Calculated properties

tetragonal SrTiTaIr2 intermetallic [I-4m2, tetragonal]
functional: DFT-r2SCAN
electric field gradient V_zz at Sr: 4.47 ×10²¹ V/m²
(V_xx − V_yy)/V_zz at the Sr site: 0.00
magnitude of C_Q(Sr): 32.9 MHz
highest pure quadrupole resonance frequency of strontium: 5.49 MHz
electric field gradient V_zz at Ti: 5.03 ×10²¹ V/m²
(V_xx − V_yy)/V_zz at the Ti site: 0.00

orthorhombic ErIrGa intermetallic [Pnma, orthorhombic]
functional: DFT-r2SCAN
DOS(E_F): 0.50 per eV per atom